Simulation summary

vitreous Al$_{3}$O$_{3}$N, reaction Al-N + NH3 → Al-NH2 + H-N of one molecule with one Al-N bond, at one 1.91 Å bond picked as typical, with the attacked Al bonded to 1 O and 3 N, and the leaving N to 4 Al at angles of 87°, 113° and 114° to the bond, at the transition state; r2SCAN+rVV10 (remark: a learned potential made the glass; other bonds change too; the attacked bond doesn't fully break); Bader charge of the attacked Al 2.44 e; Bader charge of the leaving N -2.18 e; Bader charge of the molecule's N -1.56 e; Bader charge of the transferred H 0.41 e
vitreous Al$_{2}$SiO$_{5}$, reaction Al-O + HBr → Al-Br + H-O of one molecule with one Al-O bond, at one 1.81 Å bond picked as typical, with the attacked Al bonded to 4 O, and the leaving O to 3 Al at angles of 110° and 115° to the bond, in the product; r2SCAN+rVV10 (remark: a learned potential made the glass; other bonds change too; the attacked bond doesn't fully break; the search may have missed a lower form); Bader charge of the attacked Al 2.50 e; Bader charge of the leaving O -1.55 e; Bader charge of the molecule's Br -0.76 e; Bader charge of the transferred H 0.68 e